## Rb$_5$H$_3$Cl$_2$ in C2/m, (010)-oriented surface, 8.7 Å film
r2SCAN+D4 results
remark: doubtful: the cells may differ in a second way, such as a distortion that only some of them made, so their differences needn't come from the stated change
surface energy: 0.26 J/m²

## Pd2Cu9Au3 in I4/mmm
EAM (force field) results
highest zone-centre vibration of the computed cell: 241.5 cm⁻¹
energy of mixing from PdAu6 and PdCu6 in the P4/mmm structure: -49.34 meV/atom

## Ga$_2$ZnPt$_2$, film with its surfaces parallel to the (100) planes, about 14 Å thick (on the ordered crystal's own axes), with Sn for the outermost Ga
LDA results
calculated band gap: 0.00 eV

## ordered PtS$_{0.5}$SeTe$_{0.5}$ in Pm, Sb replacing Te (site 2 of 2), 1 in 4
r2SCAN+D3(BJ) results
density of states within about 0.4 eV of the Fermi level: 0.206 states/eV per atom

## Pt$_4$MoVSi$_6$ in Pm, neutral N interstitial, 24-atom cell
PBEsol results
density of states within about 0.4 eV of the Fermi level: 0.255 states/eV per atom
spin polarisation near the Fermi level: 1.10 %
net spin moment of the cell: 0.139 μB
largest spin moment on one atom: 0.084 μB

## MnAuCs$_2$Br$_6$ in I4/mmm, (100)-oriented surface, 7.7 Å film
PBEsol results
largest spin moment on one atom: 3.674 μB

## VZr$_2$Hf$_2$N$_5$ in R$\bar{3}$m, B replacing N (next to 3 Hf and 3 Zr), 1 in 20
PBEsol+DMFT results
largest lasting moment of a d shell in the paramagnet: 2.312 μB
largest instantaneous moment of a d shell: 2.637 μB

## ZnPt$_4$Sc$_5$ in P4/mmm, (101)-oriented surface, 13.0 Å film
r2SCAN results
density of states within about 0.2 eV of the Fermi level: 0.584 states/eV per atom

## CoAuO$_2$ in R$\bar{3}$m, (11$\bar{2}$0)-oriented surface, 4.3 Å film
PET-OMat-S (machine-learned potential) results
surface energy: 1.03 J/m²

## ordered ZnSe$_{0.375}$Te$_{0.625}$ in P3m1, Cl replacing Te (site 5 of 5), 1 in 15
HSE06 results
calculated gap between filled and empty levels: 0.000 eV

## Tl2Cu2HfS4 in C2/m, (010) surface, 3.7 Å film
LDA results
electron affinity: 4.51 eV

## alpha-CsReO4 in I41/amd, (001) surface, 7.3 Å film
r2SCAN results
surface energy: 0.14 J/m²

## BiPbO$_2$F in P2$_1$/m, neutral missing F atom, 30-atom cell
PBEsol results
remark: doubtful
net spin moment of the cell: 0.333 μB
largest spin moment on one atom: 0.022 μB

## chromium gallium carbide MAX phase, Ge replacing C, 1 in 8
PBEsol results
substitution energy: 3.87 eV

## GeSe$_2$ (germanium(IV) selenide) in Fdd2
GAM results
bulk modulus: 17 GPa

## ZnPtHf in Cmcm, (100)-oriented surface, 4.3 Å film
r2SCAN results
mean distance to the nearest neighbour: 2.599 Å
distance between the film's outermost nuclei: 2.370 Å
shortest distance between two atoms: 2.590 Å

## ordered CdSn$_{0.5}$Si$_{0.5}$P$_2$ in I$\bar{4}$
r2SCAN results
volume: 23.3 Å³ per atom

## GaRu$_2$W in P4/mmm
HSE06 results
remark: doubtful: it includes the strain energy of another functional's geometry
formation energy: -0.29 eV per atom

## Nb$_5$HfC$_3$N$_3$ in P3m1
r2SCAN results
density of states within about 0.4 eV of the Fermi level: 0.309 states/eV per atom

## Y3Pd in Pnma, (100) surface, 10.4 Å film
r2SCAN results
remark: doubtful: it includes the strain energy of another functional's geometry
surface energy: 1.16 J/m²

## W$_2$Ba$_3$O$_9$ in R$\bar{3}$c, As replacing W, 1 in 4
SCAN+rVV10 results
net spin moment of the cell: 1 μB
largest spin moment on one atom: 0.197 μB

## ordered Cd$_{0.4}$Hg$_{0.6}$S$_{0.6}$Se$_{0.4}$ in Imm2
HISS+SOC results
calculated widest gap near the Fermi level: 1.033 eV
calculated gap between filled and empty levels: 1.033 eV

## ordered CdS$_{0.1}$Se$_{0.5}$Te$_{0.4}$ in P1, neutral missing Se atom (site 5 of 5), 40-atom cell
N12 results
calculated widest gap near the Fermi level: 0.439 eV
calculated gap between filled and empty levels: 0.439 eV

## AlPtCaBa in R3m, K replacing Ba, 1 in 7
r2SCAN results
lattice constant a: 4.336 Å
lattice constant c: 24.82 Å
mean distance from the doped site to its 6 nearest neighbours: 3.601 Å
change in volume per atom: -0.290 %